Calculated properties

When the (110) surface of LaTcSi (P213) is calculated with r2SCAN meta-GGA, the surface energy is 0.6 J/m2.

We ran r2SCAN+rVV10 on the (331) facet of Hf2RePd (#225) and found that its surface energy is 2.5 J/m2.

When the (110) facet of TlPaO3 (#221) is calculated with r2SCAN meta-GGA, the surface energy is 0.9 J/m2.

When the (011) facet of Hf2N2S (#71) is calculated with r2SCAN+rVV10, the surface energy is 1.2 J/m2.